Calculated properties

formula; symmetry; functional; ΔE_f [eV per atom]
ordered IrGa₀.₈Al₀.₂; P4/mmm, tetragonal; r2SCAN; -0.55
Ca5In2As6; Pbam; r²SCAN+rVV10; -1.12
Y₃WC₃; Cmcm, orthorhombic; r2SCAN; -0.47
Li₂Cu₂IrO₆; C2/m, monoclinic; r²SCAN+U; -1.20
Cu4Zn8In; I4/mmm; r2SCAN; -0.04
CuAmW₂O₈; P1̄, triclinic; r2SCAN; -2.34
BiCrWO₆; P4₂nm, tetragonal; r²SCAN+U; -1.97
Ca₂YRuO₆; P2₁/c, monoclinic; r2SCAN; -2.73